Calculated properties

Within B3LYP-D4/C-PCM with no outer waters, the aqueous species Co(C₁₀H₁₃N₂O₈)(H₂O)⁻ (distorted octahedral, quartet, ligand bound by 2 amine N and 3 carboxyl O, protonated at carboxyl O; ligand, in any protonation state: ethylenediaminetetraacetate) is found to have a d_min(Co–O_carboxyl) of 2.055 angstrom, a max r(Co–O) for bound carboxyl O of 2.098 angstrom, a minimum bond length between Co and the ligand's amino N of 2.166 angstrom, a longest Co–N(amine) bond length of 2.319 angstrom and a Co–O(water) bond distance of 2.130 angstrom.